First-principles data

Q: What does hybrid DFT (HSE06) give for rhombohedral BaSrSe2O8 in R-3?
A: The calculated widest band gap in the vicinity of the Fermi level is 6.057 eV and the calculated energy of the lowest unoccupied state relative to the highest occupied state is 6.057 eV.